Computed values

(11-20) S1 Ta1 surface [P-6m2], 6.5 Å slab
functional: DFT (PBE)
density of states within about 0.2 eV of the Fermi level: 0.717 states/eV per atom

Al1 In1 O3 [P6_3/mmc], Ge at the Al position, sublattice concentration 1/6
functional: r2SCAN+D3(BJ)
substitution energy: 5.73 eV

(001) FeB-type TiB surface, 9.1 Å slab
functional: DFT (PBE)
density of states within about 0.2 eV of the Fermi level: 0.716 states/eV per atom

C3 Ca2 Cd1 N6 [C2/m]
functional: DFT (PBEsol)
mean electron effective mass: 0.95 electron masses

(100) Bi1 Ca1 F1 Zn1 surface [P4/nmm], 4.2 Å slab
functional: DFT (r2SCAN)
surface energy: 0.40 J/m²

In3Al3P2As4 [C222]
functional: DFT (PBE)
formation energy: -0.37 eV per atom

Bi2SbAsSeTe5 [Pm]
functional: r2SCAN+rVV10
computed band gap: 0.15 eV

body-centered cubic Ba
functional: PET-OMAD-S (machine-learned potential)
bulk modulus: 7 GPa
experiment: bulk modulus = 10.3 GPa (bcc)

Ga1 In1 Se2 [P-3m1]
functional: HSE06@PBE
computed band gap: 1.03 eV

(11-20) Mo1 N2 Nb1 surface [P-6m2], 5.9 Å slab
functional: DFT (PBE)
mean distance to the nearest neighbour: 2.076 Å
distance between the film's outermost nuclei: 4.392 Å
shortest distance between two atoms: 2.029 Å

CrNiTe2, (11-20) film, about 8 Å thick
functional: DFT (PBE)
density of states within about 0.2 eV of the Fermi level: 0.753 states/eV per atom
spin polarisation near the Fermi level: 28.40 %
largest spin moment on one atom: 3.027 μB

Ge3C [P3m1], (11-20) surface, 7.2 Å film
functional: DFT (PBEsol)
surface energy: 0.48 J/m²

As1 In3 P1 Sb1 [Cm]
functional: DFT (PBEsol)
bulk modulus: 54 GPa

Al6 As3 N2 P1 [P31m]
functional: MACE-MPA-0 (machine-learned potential)
longitudinal speed of sound in a polycrystal: 6.362 km/s
transverse speed of sound in a polycrystal: 3.167 km/s
elastic Debye temperature: 406.9 K

S7 Se1 W4 [P3m1], neutral vacant W site (site 1 of 4), vs. pure elements, 48 atoms/cell
functional: DFT (PBE)
remark: doubtful: it includes the strain energy of another functional's geometry
formation energy: 6.10 eV

TiNbSi4 [C2], Hf substituting for Ti, 1 in 5
functional: DFT (PBE)
density of states within about 0.4 eV of the Fermi level: 0.397 states/eV per atom